[PBE] hafnium zirconium nitride Hf₃Zr₂N₅ [#12]: unit-cell parameter a = 10.71 Å, lattice constant b = 3.221 Å, unit-cell edge length c = 7.921 Å, ρ = 11.01 g cm⁻³, avg. NN distance rNN = 2.262 Å, lattice angle β of the conventional cell = 119.6 °